SnMoO4F2 in P-1 | G0W0 from r2SCAN | calculated G₀W₀ gap 5.32 eV
Cd4ClHS4 in P2_1/m | G0W0 from r2SCAN | calculated G₀W₀ gap 2.95 eV